Calculated properties

With ωB97X-D3(BJ), we obtain for gaseous Mo(CF3)F5⁻ (doublet, anion of: pentafluoro(trifluoromethyl)molybdenum) a minimum Hirshfeld Nα − Nβ for one terminal F on the central Mo of -0.01 and a highest Hirshfeld spin population ρ_spin of an individual monatomic F ligand on the central Mo of 0.07.